DFT results

[MPB, on r2SCAN with the gap of HSE06] Mg2HgTe3 [Cmc2_1, No. 36]: minimum pitch between two waveguides at 1550 nm = 1535 nm
[MPB, on r2SCAN with the gap of HSE06] Li3VO4 [Pmn21]: minimum pitch between two waveguides at 1550 nm = 3054 nm
[MPB, on r2SCAN with the gap of HSE06] HgGa4P4Se [R3m, No. 160]: minimum pitch between two waveguides at 1550 nm = 1170 nm
[MPB, on r2SCAN with the gap of HSE06] kesterite Ag2ZnGeS4 [I-4]: minimum pitch between two waveguides at 1550 nm = 1619 nm
[MPB, on r2SCAN with the gap of HSE06] SiC4N4H10 [P2_1, No. 4]: minimum pitch between two waveguides at 1550 nm = 5708 nm
[MPB, on r2SCAN with the gap of HSE06] CdZn2S3 [Cc, No. 9]: minimum pitch between two waveguides at 1550 nm = 1875 nm
[MPB, on r2SCAN with the gap of HSE06] lithium orthoarsenate [Pmn2_1, No. 31]: minimum pitch between two waveguides at 1550 nm = 4823 nm
[MPB, on r2SCAN+rVV10 with the gap of G0W0 from r2SCAN] In4Te3S [P6_3mc, No. 186], gap: G0W0, wavelength: 1550, height: 310: minimum pitch between two waveguides at 1550 nm = 1163 nm
[MPB, on r2SCAN+rVV10] AgMgGaSe3 [C222, No. 21], gap: own, wavelength: 1550, height: 310: minimum pitch between two waveguides at 1550 nm = 1474 nm
[MPB, on r2SCAN+rVV10 with the gap of HSE06] Ag2CdSiSeS3 [Cm]: minimum pitch between two waveguides at 1550 nm = 1642 nm
[MPB, on r2SCAN with the gap of HSE06] clinohedrite (CaZnSiO4·H2O): minimum pitch between two waveguides at 1550 nm = 4615 nm
[MPB, on r2SCAN+rVV10 with the gap of HSE06] Ga7Te10 [R32, No. 155]: minimum pitch between two waveguides at 1550 nm = 1191 nm